DFT results

Formula  System  Theory  Remark  Defect-induced O 1s BE shift in the initial-state approximation (one atom, 3.5 Å from the defect center) [eV]  Defect-induced Si 2p BE shift in the initial-state approximation (one atom, 3.6 Å from the defect center) [eV]  Defect-induced Si 2p BE shift in the initial-state approximation (one atom, 3.7 Å from the defect center) [eV]  Defect-induced Si 2p BE shift in the initial-state approximation (one atom, 3.8 Å from the defect center) [eV]  Defect-induced Si 2p BE shift in the initial-state approximation (one atom, 3.9 Å from the defect center) [eV]
(001)Si/Si₄O₅N₂ structure  N vacancy (charge +1; 0.4 Å into the amorphous Si4O5N2 from the interface; nearest its centre are O at 0.1 Å, Si at 1.6 Å and Si at 1.8 Å) in a stack  PBEsol on HSE06 geometries  atoms' shifts narrowly missed their lab check; one small model of the interface; atoms move off their sites  0.44  0.29  0.40  0.49  0.36